At the r2SCAN level, AcSnSbO6 [P-31c] shows a Sn 5p orbital occupancy per atom of 0.9, a centre of gravity of the occupied Sn 5p states with respect to the top of the valence band of -3.22 eV, a Sb 5s orbital occupancy per atom of 0.7, a centre of gravity of the occupied Sb 5s states with respect to the top of the valence band of -7.20 eV, a Sb 5p orbital occupancy per atom of 1.1 and a centre of gravity of the occupied Sb 5p states with respect to the top of the valence band of -3.87 eV.
At the r2SCAN+rVV10 level, Sn2Sb2Se5 [P-3m1] shows a Se 4p orbital occupancy per atom of 4.5 and a centre of gravity of the occupied Se 4p states with respect to the top of the valence band of -3.25 eV.